DFT results

At the r²SCAN+D4 level, I2O5 (Pc, No. 7) shows a heat of formation of -0.3 eV per atom. Experiment gives I2O5 (P21/c) a formation enthalpy of -0.23404 eV/atom (298 K).
At the r2SCAN level, IrGe3P3 (Cm, No. 8) shows a heat of formation of -0.4 eV per atom.
At the r²SCAN+U level, Li2Co5O8 (C2/m, No. 12) shows a heat of formation of -1.4 eV per atom.
According to PBE, LaAsSe (Pnma, No. 62) has a heat of formation of -1.5 eV per atom.
At the PBE level, Y2Cu5Be12 (R3m, No. 160) shows a heat of formation of -0.2 eV per atom.
At the PBE level, Bi5Cu4S10 (C2/m, No. 12) shows a heat of formation of -0.3 eV per atom.
According to r²SCAN+rVV10, K2LiFe3P4 (Ibam) has a heat of formation of -0.5 eV per atom.
At the r²SCAN+rVV10 level, CuZrF6 (P-1, No. 2) shows a heat of formation of -3.2 eV per atom.
According to r²SCAN+U+rVV10, MnTcI6 (P-31m, No. 162) has a heat of formation of -0.4 eV per atom.
At the PBEsol level, LiZn2BO4 (Pc, No. 7) shows a heat of formation of -1.9 eV per atom.
According to r²SCAN+rVV10, ReMn3H6 (R-3m, No. 166) has a heat of formation of 0.1 eV per atom.
At the r2SCAN level, Fe2S3 (R-3c) shows a heat of formation of -0.5 eV per atom.